First-principles data

We ran r2SCAN on a Ga atom (bonded to 4 O; 3.34 Å from the defect) at an O vacancy (charge +2; the missing O was bonded to 1 In and 2 Ga; nearest metals In at 2.3 Å, Ga at 2.5 Å, Ga at 2.9 Å, Ga at 3.1 Å and Ga at 3.3 Å) in amorphous In-Ga oxide (In:Ga = 1:5) (remark: not checked against measurements; a learned potential made the glass; includes a lasting rearrangement of the glass; without the cell's charged background, about 0.2 eV higher per unit of positive charge; with the core hole its sign may differ) and found that its initial-state chemical shift of the Ga 1s binding energy from its mean in the defect-free film is 0.25 eV and its Ga 1s binding energy shift in the initial-state approximation, relative to the same atom without the defect is -0.10 eV.
We ran r2SCAN on a Ga atom (bonded to 4 O; 3.53 Å from the defect) at interstitial H (charge +1; as a hydroxyl; nearest metals Ga at 2.5 Å, Ga at 2.6 Å, Ga at 3.1 Å, Ga at 3.4 Å and Ga at 3.5 Å) in gallium zinc oxide (amorphous, 5 Ga per 1 Zn) (remark: not checked against measurements; a learned potential made the glass; without the cell's charged background, about 0.2 eV higher per unit of positive charge; with the core hole its sign may differ) and found that its initial-state chemical shift of the Ga 1s binding energy from its mean in the defect-free film is 0.24 eV and its Ga 1s binding energy shift in the initial-state approximation, relative to the same atom without the defect is 0.06 eV.
When a Ga atom (bonded to 5 O; 3.20 Å from the defect) at interstitial H (charge -1; as a hydroxyl; nearest metals Ga at 2.4 Å, Zn at 2.6 Å, In at 2.8 Å, Ga at 3.0 Å and Ga at 3.1 Å) in In-Ga-Zn oxide (amorphous, 2:3:1 metal atomic ratio) is calculated with r2SCAN (remark: not checked against measurements; a learned potential made the glass; metals trap two of the electrons, and in HSE06 such forms are almost never as stable as charge +1; includes a lasting rearrangement of the glass; without the cell's charged background, about 0.2 eV higher per unit of positive charge; with the core hole its sign may differ), the initial-state chemical shift of the Ga 1s binding energy from its mean in the defect-free film is 0.37 eV and the Ga 1s binding energy shift in the initial-state approximation, relative to the same atom without the defect is -0.13 eV.
We ran r2SCAN on a Ga atom (bonded to 4 O; 3.60 Å from the defect) at interstitial H (charge -1; as a hydroxyl; nearest metals Ga at 2.2 Å, Ga at 2.7 Å, Ga at 2.7 Å, Ga at 2.8 Å and In at 3.0 Å) in In-Ga-Zn oxide (amorphous, 1:4:1 metal atomic ratio) (remark: not checked against measurements; a learned potential made the glass; metals trap two of the electrons, and in HSE06 such forms are almost never as stable as charge +1; includes a lasting rearrangement of the glass; without the cell's charged background, about 0.2 eV higher per unit of positive charge; with the core hole its sign may differ) and found that its initial-state chemical shift of the Ga 1s binding energy from its mean in the defect-free film is -0.44 eV and its Ga 1s binding energy shift in the initial-state approximation, relative to the same atom without the defect is 0.01 eV.
When a Ga atom (with a share of the trapped electrons; neighbours O at 1.89, 1.89 and 1.93 Å; nearest metal Ga at 2.54 Å; 4.1 Å from the defect) at interstitial H (charge -1; as a hydroxyl; nearest metals Ga at 2.4 Å, Ga at 2.5 Å, Ga at 2.7 Å, Ga at 2.7 Å and Ga at 2.8 Å) in amorphous Ga<sub>2</sub>O<sub>3</sub> is calculated with r2SCAN (remark: not checked against measurements; a learned potential made the glass; metals trap two of the electrons; without the cell's charged background, about 0.2 eV higher per unit of positive charge; with the core hole its sign may differ), the initial-state chemical shift of the Ga 1s binding energy from its mean in the defect-free film is -0.55 eV and the Ga 1s binding energy shift in the initial-state approximation, relative to the same atom without the defect is -0.49 eV.
When a Ga atom (bonded to 4 O and 1 H; to 4 O without the defect; 1.97 Å from the defect) at an O vacancy holding two H (charge +2; as one H on metal and a hydroxyl; the missing O was bonded to 3 Ga; nearest metals Ga at 2.0 Å, Ga at 2.1 Å, Ga at 2.3 Å, Ga at 2.8 Å and Ga at 3.1 Å) in indium gallium oxide (amorphous, 1 In per 2 Ga) is calculated with r2SCAN (remark: not checked against measurements; a learned potential made the glass; without the cell's charged background, about 0.2 eV higher per unit of positive charge; with the core hole its sign may differ), the initial-state chemical shift of the Ga 1s binding energy from its mean in the defect-free film is 0.62 eV and the Ga 1s binding energy shift in the initial-state approximation, relative to the same atom without the defect is 0.42 eV.